Computed values

Within PBEsol, randomly distributed Hf_Al substitutional defects in nickel monoaluminide (Pm-3m) (c = 11.8/100 per lattice site, or 24% relative to Al sites only) (remark: not fully relaxed) is found to have a typical Hf–Hf NN distance of 3.06 Å, a typical nearest-neighbor distance from Hf to Al of 2.91 Å, a typical nearest-neighbor distance from Hf to Ni of 2.56 Å, a typical Al–Al NN distance of 2.85 Å, a typical nearest-neighbor distance from Al to Ni of 2.47 Å and a typical Ni–Ni NN distance of 2.80 Å.